Simulation summary

fluorine substituting for oxygen in amorphous indium zinc oxide with In:Zn = 1:2, at an O site originally bonded to Zn at 1.95 Å, Zn at 2.03 Å, In at 2.12 Å, In at 2.51 Å
functional: DFT (r2SCAN)
remark: a learned potential made the glass; not checked against measurements; one site in one model
reaction energy Er for occupying the vacant O site from ½F₂ (charge state going from 0 to +1, electron chemical potential at the CBM, negative if downhill): -4.99 eV
reaction energy Er for occupying the vacant O site from ½F₂ (charge state going from +2 to +1, electron chemical potential at the CBM, negative if downhill): -4.16 eV

wurtzite GaN with Gd on 8.33% of the cation sites, (0001) film at -2% biaxial strain, one quasi-random Ga44Gd4N48 cell
functional: DFT (r2SCAN)
remark: not checked against measurements
κ⊥ (static, perpendicular to c, fixed strain): 9.82
ε33^S (static): 11.31

zinc-blende InP in F-43m, Bi on P's site, neutral, 1e20 defects/cm³, 300 K, relaxation-time approximation
functional: HSE06 (partly with r2SCAN force constants) + T-matrix and Boltzmann transport
remark: the same calculation in r2SCAN missed its lab check
frequency below which phonons contribute 50% of κL: 1.7 THz
phonon mean free path Λ corresponding to a normalized cumulative thermal conductivity of 50%: 210 nm

inward diffusion of N at the W(110) surface, the most weakly bound atom of an adsorbed layer of 5.3 N atoms/nm² (3 per cell), with the others left on the surface, from its most stable site up to 2.15 Å deep to that 2.15 to 4.3 Å deep
functional: RPBE + harmonic transition-state theory on rescaled rev-vdW-DF2 geometries and vibrations
remark: not checked against measurements
common logarithm of the first-order rate constant (s⁻¹) at 200 °C: -8.8
common logarithm of the first-order rate constant (s⁻¹) at 300 °C: -5.1
common logarithm of the first-order rate constant (s⁻¹) at 400 °C: -2.4

gas-phase reaction In(guan) → In + guan, guan: N,N'-diisopropyl-2-dimethylamidoguanidinato
functional: CCSD(T)//PBE0-D3(BJ)
remark: not checked against measurements; spin-orbit coupling is treated only roughly; the program warned about an electronic state
reaction enthalpy for bond cleavage at 298 K: 341.4 kJ/mol

antipolar orthorhombic ZrO₂ (space group Pbca) in which aluminum and gadolinium substitute for 3.12% and 3.12% of the cations, respectively, and 1.56% of the oxygen sites are left empty to compensate, stress-free, one quasi-random Zr30AlGdO63 cell
functional: DFT (r2SCAN)
remark: not checked against measurements
total energy difference with respect to the polar Pca2_1 polymorph: -7.4 meV per formula unit

pseudomorphic platinum on a single layer of WSe₂
functional: rev-vdW-DF2
remark: the same calculation in r2SCAN+rVV10 missed its lab check on wetting
differential formation energy per atom of monolayer 1, unstrained bulk metal reference (wetting if negative): 2.40 eV
formation energy per atom of monolayer 2 relative to the unstrained bulk metal: 0.28 eV
formation energy per atom of monolayer 3 relative to the unstrained bulk metal: 0.15 eV
γ(1 ML/substrate) − γ(bare substrate), with μ_metal = E_bulk: 4.06 J m-2

ZB GaAs, interstitial Li, with the pure elements as reservoirs
functional: rev-vdW-DF2 with HSE06 band edges
remark: a lower state may be missing; not checked against measurements
E_form (EF at midgap): -0.30 eV
defect charge state q (EF at midgap): 1 e

ZnInGaO₄ in R3m, interstitial Ar, with the pure elements as reservoirs
functional: hybrid DFT (HSE06)
remark: a lower state may be missing; not checked against measurements
E_form (EF at midgap): 5.40 eV
defect charge state q (EF at midgap): 2 e
E_form at the VBM (q = +2): 2.36 eV
E_form at the VBM (q = 0): 6.39 eV

CdTe in F4̄3m, interstitial Li at the coherent twin boundary on (111), a rotation twin, charge +1
functional: HSE06 on r2SCAN geometries
remark: not checked against measurements
minimum segregation energy over sites in the planar fault, for the side of the polar fault on which the defect has the lower energy, negative if bound to the fault: 0.148 eV
dopant segregation energy at the most favorable site near the fault, taken from the side of the polar fault with the lower dopant energy, negative values meaning segregation is favored: -0.002 eV

gaseous B(tBu)Cl, name: (tert-butyl)chloroboron
functional: ωB97M-V//ωB97X-D3(BJ)
remark: not checked against measurements
adiabatic ionization energy (AIE): 6.26 eV

Cu in Fm3̄m, C trapped at a vacancy, C next to 5 Cu, including the vacancy's formation, C taken from diamond
functional: RPBE on rescaled r2SCAN geometries
remark: not checked against measurements
energy of solution ΔE_sol (ZPE not included): 3.46 eV

BN in F4̄3m, antiphase boundary on (110), after sliding sideways from the ideal structure, under 3% compressive strain along the plane's normal, counting the work against that constant stress
functional: DFT (r2SCAN)
excess volume per unit fault area, ΔV/A: 0.061 Å

clean Ru(0001), reaction HfCp2Cl2 → Hf(C5H5)2Cl* + Cl* (HfCp2Cl2 = dichlorobis(cyclopentadienyl)hafnium) at a full inhibitor layer of (dimethylamino)trimethylsilane (bound by SiMe3(NMe2) → SiC5H14N* + ½ H2; 1.9 per nm²), 1.57 nm² cell
functional: optB88-vdW//r2SCAN+rVV10
remark: not checked against measurements; a product has no bond to the surface, and might desorb; other bonds change too; the inhibitors move aside, over an unknown barrier
final-state energy with products adsorbed, relative to reactants at infinite separation: -0.15 eV

dissociative attachment (e + FeF → Fe⁻ + F, gas phase)
functional: CCSD(T)//ωB97X-D3(BJ)
remark: not checked against measurements; a ground state's spin is unsure
0 K thermochemical threshold energy: 4.78 eV

N adatom on clean Cu₂O(111), coverage 0.81 per nm²
functional: r2SCAN+rVV10
remark: distant slab atoms move, so it may depend on the cell's size; the surface is metastable, as it has a lower form
Bader net charge on the adsorbed molecule or its fragments: -0.88 e
vacuum energy level shift on adsorption: 0.23 eV
absolute value of the Hirshfeld magnetic moment on the adsorbate: 0.31 Bohr magnetons

monoclinic ZrO₂ (P21/c) with 6.25% of its metal sites occupied by Si and 1.56% of its O sites empty, the vacancies being uncompensated, stress-free, one quasi-random Zr30Si2O63 cell
functional: DFT (r2SCAN)
remark: not checked against measurements
minimum pseudocubic lattice parameter: 5.148 Å
intermediate pseudo-cubic cell parameter: 5.181 Å
longest pseudocubic lattice parameter: 5.373 Å

wurtzite GaN in P6₃mc, pair made of As at the N position and interstitial H, charge +1
functional: DFT (r2SCAN)
2-atom average of the Ga net atomic charge (Bader) at 3.1 Å from the defect center: 1.43 e
atoms-in-molecules (AIM) charge of one nitrogen atom 3.5 Å from the defect's center: -1.60 e
atoms-in-molecules (AIM) charge of one gallium atom 3.8 Å from the defect's center: 1.64 e
atoms-in-molecules (AIM) charge of one gallium atom 4.2 Å from the defect's center: 1.63 e
atoms-in-molecules (AIM) charge of one nitrogen atom 4.2 Å from the defect's center: -1.62 e

surface reaction CH₃C(O)O(ads) + O(ads) → CH₂C(O)O(ads) + OH(ads) on Ni(111)
functional: RPBE//rev-vdW-DF2
remark: the barrier may be too low, as DFT didn't follow the whole path
energy barrier measured from the isolated adsorbed reactants: 1.77 eV

reaction 3 Ir(CH2CHCH2)(CO)3(g) + 5/3 Si3H8(g) → Ir3Si5(s) + 3 CH3CHCH2(g) + 9 CO(g) + 31/6 H2(g)
functional: RPBE//rev-vdW-DF2
remark: this method missed its lab check, putting depositions too far uphill
reaction energy from total electronic energies: -1.36 eV
Gibbs free energy of reaction at 200 °C and 1 bar partial pressure of each gas: -9.24 eV
Gibbs free energy of reaction at 300 °C and 1 bar partial pressure of each gas: -10.77 eV
Gibbs free energy of reaction at 400 °C and 1 bar partial pressure of each gas: -12.29 eV

bare Co(0001), surface Co atom (bonded to 9 Co, and to F and Cl of the adsorbate; 0.2 Å above the adsorbate-free surface's top heavy atom) beside reacted ClF3 (split into Cl (on Co) and 3 × F (on Co)), coverage 1.19 per nm²
functional: PBEsol ΔSCF on r2SCAN+rVV10 geometries
remark: its lab check passed, but had no case like this; other products may be lower; about the mean of a spin-split line
Co 2p3/2 chemical shift referenced to the substrate's own Co 2p3/2 line: -0.23 eV

hexagonal SiC (4H, P6₃mc) with 3.0×10²¹ Bi atoms/cm³ occupying 6.25% of the C positions, periodic array of neutral dopants, site beside 4 Si (hexagonal), at the undoped r2SCAN lattice, site symmetry 3m, no spin-orbit coupling
functional: HSE06 on r2SCAN geometries
remark: not checked against measurements; another form is close in energy, and other methods may prefer it; the conduction band edge is ill-defined
doping-induced energy shift of the lowest sublevel of the split minority-spin conduction band minimum: -3.333 eV
spectral weight w of the lowest-lying sublevel of the minority-spin conduction-band edge: 8 %
dopant-induced shift ΔE of the second-lowest sublevel of the minority-spin conduction-band edge: -0.412 eV
spectral weight of the second-lowest CBM-derived level (minority spin): 16 %
shift on doping of the third-lowest level into which the conduction band edge splits (minority spin): -0.366 eV
spectral weight of the third-lowest level into which the conduction band edge splits (minority spin): 12 %

gas-phase reaction Hf(NMe2)3(acac) → Hf(NMe2)3 + acac, acac: acetylacetonato
functional: PBE0-D3(BJ)
remark: not checked against measurements
reaction enthalpy for bond cleavage at 298 K: 512.0 kJ/mol
ΔS of reaction at T = 298 K and p = 1 bar: 225 J/(mol K)

an O vacancy with added Cl near the interface of amorphous SiO2 on amorphous InGaZnO4, 2.2 Å into the amorphous InGaZnO4 from interface 1
functional: DFT (r2SCAN)
remark: one site in one model; not checked against measurements
Eb(Cl) at constant q = +1 (vs. free Cl atom, Eb > 0 means bound): 4.55 eV